Simulation summary

Task: estimate the r2SCAN+rVV10 result for YInGa2Br6 (yttrium indium gallium bromide) [No. 146].
Answer: distance to the next valence band 0.25 eV

Task: estimate the r2SCAN+rVV10 result for Tl2HgSiS4 [I-42m].
Answer: distance to the next valence band 0.42 eV

Task: estimate the r2SCAN result for PbTe5O11 [No. 15].
Answer: distance to the next valence band 0.00 eV

Task: estimate the r2SCAN result for TlV2O4(IO3)3 [Ima2].
Answer: distance to the next valence band 0.00 eV

Task: estimate the r2SCAN result for RbHgAlF6 (rubidium mercury aluminum fluoride) [No. 149].
Answer: distance to the next valence band 0.00 eV

Q: What does r2SCAN+rVV10 give for CsLiTlCl3 (cesium lithium thallium chloride) [No. 11]?
A: The distance to the next valence band is 0.21 eV.

Task: estimate the r2SCAN+rVV10 result for Ag2CdSiTeSe3 [No. 8].
Answer: distance to the next valence band 0.17 eV

Task: estimate the r2SCAN result for FrTl4F5 [C2/m].
Answer: distance to the next valence band 0.16 eV

Q: What does r2SCAN give for YOS [No. 64]?
A: The distance to the next valence band is 1.68 eV.

Task: estimate the r2SCAN+rVV10 result for FrNa2SbS4 [No. 121].
Answer: distance to the next valence band 0.00 eV

Task: estimate the r2SCAN+rVV10 result for Ba5Ga2Se8 (barium gallium selenide) [No. 64].
Answer: distance to the next valence band 0.00 eV

Task: estimate the r2SCAN result for RbZn4As3 (rubidium zinc arsenide) [No. 123].
Answer: distance to the next valence band 0.00 eV